Task: estimate the rev-vdW-DF2 result for Pt(PF3)4 adsorbed on Pt(111).
Answer: change in zero-point vibrational energy (ZPVE) upon adsorption 0.01 eV, Bader net charge Q_ads -0.06 e, ΔΦ upon adsorption (1 adsorbate per 1.69 nm²) -0.17 eV and upper end of the adsorbate's harmonic vibrational spectrum 889 cm^-1

Q: What does rev-vdW-DF2 give for CH3CH(CH3)CH3(ads) on Ni2Al3(10-11) with Al termination?
A: The change in zero-point vibrational energy (ZPVE) upon adsorption is -0.01 eV, the Bader net charge Q_ads is -0.09 e, the ΔΦ upon adsorption (1 adsorbate per 1.21 nm²) is -0.23 eV and the upper end of the adsorbate's harmonic vibrational spectrum is 2997 cm^-1.

Q: What does rev-vdW-DF2 give for Al(iPr-amd)(CH3)2 adsorbed on the aluminum-terminated NiAl(100) slab (iPr-amd: N,N'-diisopropylacetamidinate) (remark: some starts fell apart, so it may be short-lived)?
A: The change in zero-point vibrational energy (ZPVE) upon adsorption is -0.01 eV, the ΔΦ upon adsorption (1 adsorbate per 1.49 nm²) is -0.76 eV and the upper end of the adsorbate's harmonic vibrational spectrum is 3064 cm^-1.

Task: estimate the rev-vdW-DF2 result for Cu(hfac)(cod) adsorbed on Al/Cu-terminated θ-CuAl2(101) (cod: 1,5-cyclooctadiene, hfac: hexafluoroacetylacetonate).
Answer: change in zero-point vibrational energy (ZPVE) upon adsorption -0.05 eV, Bader net charge Q_ads -1.88 e, ΔΦ upon adsorption (1 adsorbate per 1.88 nm²) -0.44 eV and upper end of the adsorbate's harmonic vibrational spectrum 3087 cm^-1